When NH2NH on I/Mo(110) at an I precoverage of 5.3 atoms/nm² (in-plane cell area 1.12 nm²) is calculated with rev-vdW-DF2, the shortest bond from adsorbate N to surface Mo is 2.14 Å, the N-H bond length within the adsorbate is 1.03 Å and the N-N bond length within the adsorbate is 1.45 Å.